Computed values

amorphous InGaZnO$_{4}$ with a low mass density of 5.53 g cm⁻³, O atom (bonded to 1 In and 2 Zn; 3.40 Å from the defect) at an O vacancy holding one H (charge -1; as H on metal; the missing O was bonded to 2 In, 1 Ga and 1 Zn; nearest metals Zn at 1.6 Å, In at 2.0 Å, In at 2.7 Å, Ga at 3.3 Å and Zn at 3.4 Å); r²SCAN (remark: such values missed their lab check; a learned potential made the glass; metals trap two of the electrons, and in HSE06 such forms are almost never as stable as charge +1; includes a lasting rearrangement of the glass); quadrupole coupling C_Q of ¹⁷O: 4.77 MHz; field-gradient asymmetry η: 0.66